DFT results

PBEsol on HSE06 geometries predicts that In on Hf's site next to a vacancy of O in monoclinic HfO2 [P21/c] (charge 0, spin 1/2, on the O site with 3 Hf at a mean 2.08 Å, about C1 symmetry, nucleus: O with 3 Hf at 2.14 to 2.21 Å and 1 In at 2.19 Å, 2.19 Å from the atom with the most spin) (remark: this charge is never the stable one) has a ¹⁷O isotropic hyperfine coupling constant of -33.9 MHz, an anisotropic part b of the ¹⁷O hyperfine interaction (A∥ = a_iso + 2b) of -5.78 MHz, a ¹⁷O quadrupolar coupling constant CQ of -1.54 MHz and a spin-up minus spin-down electron count in the atom's Voronoi cell of 0.044 electrons.
DD-PBE0 on HSE06 geometries predicts that the Ge–N complex (Ge_Si–N_O) in α-quartz silica (charge 0, spin 1/2, about C1 symmetry, nucleus: O with 2 Si at 1.61 Å, 2.67 Å from the atom with the most spin) has a ¹⁷O isotropic hyperfine coupling constant of -4.95 MHz, an anisotropic part b of the ¹⁷O hyperfine interaction (A∥ = a_iso + 2b) of -5.82 MHz, a ¹⁷O quadrupolar coupling constant CQ of -5.39 MHz and a spin-up minus spin-down electron count in the atom's Voronoi cell of 0.029 electrons.
DD-PBE0 on HSE06 geometries gives La on the Zr site in ordered Hf0.5Zr0.5O2 [Pc] (polar orthorhombic phase, Hf and Zr in alternate (001) planes, charge +1, spin 1, about C1 symmetry, nucleus: O with 1 Zr at 2.02 Å, 1 Hf at 2.13 Å, 1 O at 2.31 Å and 1 La at 2.51 Å, 2.31 Å from the atom with the most spin) (remark: a lower, rearranged state exists; the defect's images may have set the spin's place) a ¹⁷O isotropic hyperfine coupling constant of -20.2 MHz, an anisotropic part b of the ¹⁷O hyperfine interaction (A∥ = a_iso + 2b) of -28.7 MHz, a ¹⁷O quadrupolar coupling constant CQ of -5.80 MHz and a spin-up minus spin-down electron count in the atom's Voronoi cell of 0.356 electrons.
r2SCAN on HSE06 geometries predicts that a vacancy of Al next to interstitial H in α-Al2O3 [R-3c] (charge 0, spin 1, about C1 symmetry, nucleus: O with 3 Al at 1.87 to 1.99 Å, with the most spin) (remark: the ground state is unsure; in a test radical the isotropic part was over 25% off the all-electron value) has a ¹⁷O isotropic hyperfine coupling constant of -46.7 MHz and an anisotropic part b of the ¹⁷O hyperfine interaction (A∥ = a_iso + 2b) of -56.1 MHz.
PBEsol on HSE06 geometries predicts that P on the O site in IGZO [P2/m] (Ga and Zn ordered in rows, charge +2, spin 1/2, on the O site with 2 Ga and 2 Zn at a mean 2.03 Å, about C1 symmetry, nucleus: O with 1 P at 1.61 Å and 1 In at 2.20 Å, 1.61 Å from the atom with the most spin) (remark: this charge is never the stable one) has a ¹⁷O isotropic hyperfine coupling constant of -14.8 MHz, an anisotropic part b of the ¹⁷O hyperfine interaction (A∥ = a_iso + 2b) of -16.6 MHz and a spin-up minus spin-down electron count in the atom's Voronoi cell of 0.100 electrons.
DD-PBE0 on HSE06 geometries predicts that Co on Ga's site in β-Ga2O3 [C2/m] (charge +1, spin 1/2, on the Ga site with 6 O at a mean 2.00 Å, about Cs symmetry, nucleus: O with 3 Ga at 1.91 to 2.10 Å and 1 Co at 1.95 Å, 1.95 Å from the atom with the most spin, mean of 2 alike) has a ¹⁷O isotropic hyperfine coupling constant of -0.03 MHz, an anisotropic part b of the ¹⁷O hyperfine interaction (A∥ = a_iso + 2b) of 5.65 MHz, a ¹⁷O quadrupolar coupling constant CQ of -4.19 MHz and a spin-up minus spin-down electron count in the atom's Voronoi cell of -0.033 electrons.